DFT results

Y2BeO4 in P21/c by a learned potential => MLIP-relaxed energy of the most stable alternative polymorph from a structure search relative to the MLIP-relaxed crystal -32 meV atom⁻¹
Ag2(BF4)F2 in Pm by a learned potential => MLIP-relaxed energy of the most stable alternative polymorph from a structure search relative to the MLIP-relaxed crystal -77 meV atom⁻¹